DFT results

Task: estimate the rev-vdW-DF2 result for an ordered monolayer of the carboxylic acid C12H25NO2 (R-COOH → RCOO* + H*, R = 11-aminoundecyl, H* on a surface anion) on unpassivated (101̄0) face of wurtzite ZnO (2.98 molecules per nm², 1 per cell) (remark: not checked against measurements).
Answer: reaction energy per molecule (from the uncoated surface and the gas, negative if favourable) -3.20 eV and reaction energy per area (from the uncoated surface and the gas, negative if favourable) -9.6 eV/nm²